With r²SCAN+rVV10, we obtain for ZnO in the NaCl (B1) structure containing 33.3% magnesium on the metal sites (stress-free, Zn32Mg16O48 SQS supercell, one configuration) a mean net Bader charge of Zn of 1.33 e, a mean net Bader charge of Mg of 1.75 e and a mean net Bader charge of O of -1.47 e.

With r²SCAN, we obtain for a random zinc-blende ZnSe0.5Te0.5 alloy a mean Bader charge per Zn atom of 0.72 e, a mean Bader charge per Se atom of -0.84 e and a mean Bader charge per Te atom of -0.61 e.

With r²SCAN+rVV10, we obtain for ZnO with 4.17% cation-site Cd doping in the layered-hexagonal (h-BN-type) phase, layers held planar (stress-free, Zn46Cd2O48 SQS supercell, one configuration) a mean net Bader charge of Zn of 1.31 e, a mean net Bader charge of Cd of 1.24 e and a mean net Bader charge of O of -1.31 e.

With r²SCAN+rVV10, we obtain for Zn0.67Mg0.33O, layered hexagonal, buckling suppressed by constraint, Ge dopant on 2.08% and compensating V_cation on 2.08% of cation sites (stress-free, Zn30Mg16GeO48 SQS supercell, one configuration) a mean net Bader charge of Zn of 1.30 e, a mean net Bader charge of Mg of 1.74 e, a mean net Bader charge of Ge of 2.46 e and a mean net Bader charge of O of -1.45 e.

Calculations on the tetragonal (P42/nmc) phase of ZrO2 doped with Zn on 3.12% of cation sites, with 1.56% of the O sites vacant for charge compensation (film constrained in plane to the (111) net of the polar phase, biaxially strained by 0%, own lowest-energy orientation, alloy modeled by one Zr31ZnO63 SQS) with r²SCAN+rVV10 yield a mean net Bader charge of Zn of 1.36 e, a mean net Bader charge of Zr of 2.69 e and a mean net Bader charge of O of -1.35 e.

Calculations on wurtzite ZnO doped with 8.33% Be on the cation sites (film orientation (0001), +1% biaxial strain, Zn44Be4O48 simulation cell, one quasi-random structure) with r²SCAN+rVV10 yield a mean net Bader charge of Zn of 1.29 e, a mean net Bader charge of Be of 1.77 e and a mean net Bader charge of O of -1.33 e.

Calculations on the tetragonal (P42/nmc) phase of ZrO2 doped with Zn on 9.38% of cation sites, with 4.69% of the O sites vacant for charge compensation (stress-free, Zr29Zn3O61 SQS supercell, one configuration) with r²SCAN+rVV10 (remark: the tetragonal cell is distorted, and is tetragonal only on average) yield a mean net Bader charge of Zn of 1.36 e, a mean net Bader charge of Zr of 2.69 e and a mean net Bader charge of O of -1.34 e.

With r²SCAN+rVV10, we obtain for layered hexagonal (held flat) Zn0.67Mg0.33O with uncompensated vacancies on 6.25% of the O sites (stress-free, Zn32Mg16O45 SQS supercell, one configuration) a mean net Bader charge of Zn of 1.17 e, a mean net Bader charge of Mg of 1.74 e and a mean net Bader charge of O of -1.45 e.

With r²SCAN+rVV10, we obtain for vacancy-compensated Li-doped wurtzite ZnO (Li on 8.33% of cation sites, vacancies on 4.17% of O sites) (stress-free, Zn44Li4O46 SQS supercell, one configuration) a mean net Bader charge of Zn of 1.28 e, a mean net Bader charge of Li of 0.89 e and a mean net Bader charge of O of -1.30 e.

With r²SCAN+rVV10, we obtain for wurtzite ZnO doped with Hf (4.17% of cation sites), charge-compensated by cation vacancies (4.17% of cation sites) (stress-free, Zn44Hf2O48 SQS supercell, one configuration) a mean net Bader charge of Zn of 1.29 e, a mean net Bader charge of Hf of 2.59 e and a mean net Bader charge of O of -1.29 e.

Calculations on wurtzite ZnO with Mg on 50% of the cation sites ((0001) film at +3% biaxial strain, one quasi-random Zn24Mg24O48 cell) with r²SCAN+rVV10 yield a mean net Bader charge of Zn of 1.27 e, a mean net Bader charge of Mg of 1.74 e and a mean net Bader charge of O of -1.51 e.

With r²SCAN+rVV10, we obtain for zinc blende ZnO with uncompensated vacancies on 6.25% of the O sites (stress-free, Zn48O45 cell) a mean net Bader charge of Zn of 1.20 e and a mean net Bader charge of O of -1.28 e.

With r²SCAN+rVV10, we obtain for wurtzite ZnO with Be on 8.33% of the cation sites (stress-free, one quasi-random Zn44Be4O48 cell) a mean net Bader charge of Zn of 1.29 e, a mean net Bader charge of Be of 1.77 e and a mean net Bader charge of O of -1.33 e.

Calculations on ZB ZnO containing 8.33% lithium and 8.33% indium (cation basis) (stress-free, Zn40Li4In4O48 SQS supercell, one configuration) with r²SCAN+rVV10 yield a mean net Bader charge of Zn of 1.28 e, a mean net Bader charge of In of 1.81 e, a mean net Bader charge of Li of 0.89 e and a mean net Bader charge of O of -1.29 e.

Calculations on ZnO in the NaCl (B1) structure containing 41.7% cadmium on the metal sites (stress-free, Zn28Cd20O48 SQS supercell, one configuration) with r²SCAN+rVV10 yield a mean net Bader charge of Zn of 1.31 e, a mean net Bader charge of Cd of 1.26 e and a mean net Bader charge of O of -1.29 e.

With r²SCAN+rVV10, we obtain for hexagonal wurtzite ZnS (unstrained) a mean net Bader charge of Zn of 0.97 e and a mean net Bader charge of S of -0.97 e.

Calculations on wurtzite ZnO with Ca on 8.33% of the cation sites ((0001) film at +3% biaxial strain, one quasi-random Zn44Ca4O48 cell) with r²SCAN+rVV10 yield a mean net Bader charge of Zn of 1.28 e, a mean net Bader charge of Ca of 1.55 e and a mean net Bader charge of O of -1.31 e.

With r²SCAN+rVV10, we obtain for layered hexagonal (held flat) ZnO with uncompensated vacancies on 2.08% of the O sites (σ = 0, Zn48O47 supercell) a mean net Bader charge of Zn of 1.28 e and a mean net Bader charge of O of -1.31 e.

With r²SCAN+rVV10, we obtain for lithium- and yttrium-codoped wurtzite ZnO, with 4.17% and 4.17% of cation sites occupied, respectively (stress-free, Zn44Li2Y2O48 SQS supercell, one configuration) a mean net Bader charge of Zn of 1.28 e, a mean net Bader charge of Li of 0.89 e, a mean net Bader charge of Y of 2.15 e and a mean net Bader charge of O of -1.30 e.

Calculations on wurtzite ZnO doped with 16.7% Be on the cation sites (stress-free, Zn40Be8O48 SQS supercell, one configuration) with r²SCAN+rVV10 yield a mean net Bader charge of Zn of 1.28 e, a mean net Bader charge of Be of 1.76 e and a mean net Bader charge of O of -1.36 e.

Calculations on zinc blende ZnO with Li on 25% of the cation sites and Sc on 25% of the cation sites (stress-free, one quasi-random Zn24Li12Sc12O48 cell) with r²SCAN+rVV10 yield a mean net Bader charge of Zn of 1.25 e, a mean net Bader charge of Sc of 2.00 e, a mean net Bader charge of Li of 0.89 e and a mean net Bader charge of O of -1.35 e.